First-principles data

Calculations on Fe2GeO5 (space group Imm2) with r2SCAN+U yield a D_calc of 4.95 g/cm^3 and an energy above the convex hull of competing phases of 41 meV per atom.
Calculations on CuMgV2O7 (space group P2/c) with r2SCAN+U yield a D_calc of 3.68 g/cm^3 and an energy above the convex hull of competing phases of 10 meV per atom.
Calculations on TiMn (space group Pm-3m) with r²SCAN yield a D_calc of 6.14 g/cm^3, an energy above the convex hull of competing phases of -21 meV per atom, a crystal binding energy relative to isolated atoms of 4.08 eV per atom and a DOS at E_F of 0.87 per eV per atom.
Calculations on Mg3Zr4N7 (space group R3) with r²SCAN yield a D_calc of 5.53 g/cm^3, an energy above the convex hull of competing phases of 11 meV per atom, a crystal binding energy relative to isolated atoms of 6.04 eV per atom and a DOS at E_F of 0.13 per eV per atom.
With r²SCAN, we obtain for Tl2AgBrCl2 (space group I4/mmm) a D_calc of 6.15 g/cm^3.
With r²SCAN, we obtain for LiVFeGe (space group F-43m) a D_calc of 6.43 g/cm^3, an energy above the convex hull of competing phases of 106 meV per atom, a crystal binding energy relative to isolated atoms of 3.90 eV per atom and a DOS at E_F of 0.13 per eV per atom.
Calculations on In2TiS5 (space group P-1) with r2SCAN+rVV10 yield a D_calc of 4.09 g/cm^3, an energy above the convex hull of competing phases of 74 meV per atom and a crystal binding energy relative to isolated atoms of 4.18 eV per atom.
Calculations on Sc3Ti4Ge2N10 (space group P-1) with r²SCAN yield a D_calc of 4.93 g/cm^3, an energy above the convex hull of competing phases of 265 meV per atom, a crystal binding energy relative to isolated atoms of 5.85 eV per atom and a DOS at E_F of 0.28 per eV per atom.
Calculations on Mn4Al5Si3 (space group P4mm) with r2SCAN+rVV10 yield a D_calc of 4.92 g/cm^3, an energy above the convex hull of competing phases of 38 meV per atom, a crystal binding energy relative to isolated atoms of 4.21 eV per atom and a DOS at E_F of 0.11 per eV per atom.
With r2SCAN+rVV10, we obtain for Hf3Sn5S12 (space group Pm) a D_calc of 5.30 g/cm^3, an energy above the convex hull of competing phases of 6 meV per atom and a crystal binding energy relative to isolated atoms of 4.82 eV per atom.
With r2SCAN+rVV10, we obtain for Si2TeS (space group Cc) a D_calc of 3.42 g/cm^3, an energy above the convex hull of competing phases of 75 meV per atom and a crystal binding energy relative to isolated atoms of 4.05 eV per atom.
With r2SCAN+rVV10, we obtain for Mg5Te4S (space group I-4m2) a D_calc of 3.57 g/cm^3, an energy above the convex hull of competing phases of 38 meV per atom and a crystal binding energy relative to isolated atoms of 3.34 eV per atom.
Calculations on TiNb4N10 (space group P4/mmm) with r²SCAN yield a D_calc of 5.25 g/cm^3, an energy above the convex hull of competing phases of 148 meV per atom, a crystal binding energy relative to isolated atoms of 6.11 eV per atom and a DOS at E_F of 0.35 per eV per atom.
With r²SCAN, we obtain for CuNbO3 (space group R3c) a D_calc of 6.12 g/cm^3, an energy above the convex hull of competing phases of 79 meV per atom and a crystal binding energy relative to isolated atoms of 5.87 eV per atom.
Calculations on TlYS2 (space group P-3m1) with r²SCAN yield a D_calc of 5.58 g/cm^3 and a crystal binding energy relative to isolated atoms of 4.72 eV per atom.
Calculations on L12 TiAl3 (space group Pm-3m) with GGA-PBEsol yield a D_calc of 3.47 g/cm^3, an energy above the convex hull of competing phases of 35 meV per atom and a DOS at E_F of 0.59 per eV per atom. Experimentally, TiAl3 (I4/mmm) has a density of 3.4 g/cm³.